We ran r2SCAN+U+rVV10 on CsMnI$_{2}$Br in I4cm and found that its magnetic moment is 0.00 Bohr magnetons per atom.